ScMgZr₂ intermetallic (P4mm) was studied in r2SCAN, where its plasma energy equals 2.81 eV, its Fermi-surface rms average of vF equals 2.51 ×10⁵ m/s, its ρλ equals 17.7 ×10⁻¹⁶ Ω m², its minimum plasma frequency equals 1.91 eV, its ħω_p (max) equals 3.17 eV and its ρλ along the most favorable axis equals 13.9 ×10⁻¹⁶ Ω m². Hf4GeSiC2 (P-6m2) was studied in r2SCAN, where its EFG tensor eigenvalue Vzz for C equals 0.20 ×10²¹ V/m² and its C quadrupolar asymmetry parameter ηQ equals 0.00.